DFT results

hybrid DFT (HSE06) run on Zr4Ti2NbBi [Amm2] finished: calculated bandgap = 0.00 eV
HISS run on monoclinic Ge1 In4 Sn1 Te8 [C2/m] (remark: doubtful: the cells may differ in a second way, such as a distortion that only some of them made, so their differences needn't come from the stated change) finished: calculated bandgap = 0.00 eV
hybrid DFT (HSE06) run on triclinic La1 O2(010) surface [P-1], 12.7-Å-thick slab finished: calculated bandgap = 0.00 eV
hybrid DFT (HSE06) run on SrMg2Ag2Sn2 [R-3m], (10-10) surface, 6.8 Å film finished: calculated bandgap = 0.00 eV
hybrid DFT (HSE06) run on tetragonal Ge1 La1 Ru2 Si1 [I4mm] finished: calculated bandgap = 0.00 eV
BEEF-vdW run on Rb2ScAgF6 [R-3] finished: calculated bandgap = 3.66 eV
hybrid DFT (HSE06) run on trigonal H6 Li1 Rb2 Rh1 [P-3m1] finished: calculated bandgap = 4.65 eV
RS-DDH run on tetragonal Br1 Cs1 F1 [I4/mmm] finished: calculated bandgap = 5.68 eV
DFT-PBEsol run on monoclinic Fe1 Ni4(100) surface [C2/m], 3.6-Å-thick slab finished: calculated bandgap = 0.00 eV
hybrid DFT (HSE06) run on rhombohedral Al2 La1 Mg1 Pt4(11-20) surface [R-3m], 10.7-Å-thick slab finished: calculated bandgap = 0.00 eV
r2SCAN+D4 run on monoclinic Ca2 La1 O6 Sb1(001) surface [P21/c], 12.3-Å-thick slab (remark: doubtful: the cells may differ in a second way, such as a distortion that only some of them made, so their differences needn't come from the stated change) finished: calculated bandgap = 3.23 eV
sX-LDA run on SrCaTe4 [P4/nbm], (100) surface, 3.4 Å film finished: calculated bandgap = 1.12 eV
BEEF-vdW run on orthorhombic O4 S1 Te1 [Ima2] finished: calculated bandgap = 3.34 eV
hybrid DFT (HSE06) run on Y5GaAl4 [P4/mmm] finished: calculated bandgap = 0.00 eV
hybrid DFT (HSE06) run on tetragonal ditantalum silicide(100) surface [I4/mcm], 15.3-Å-thick slab finished: calculated bandgap = 0.00 eV [experiment: bulk Ta2Si (I4/mcm): band gap 0 eV (metallic, no gap)]
hybrid DFT (HSE06) run on monoclinic Ga1 In3 O16 V4 [C2] finished: calculated bandgap = 3.12 eV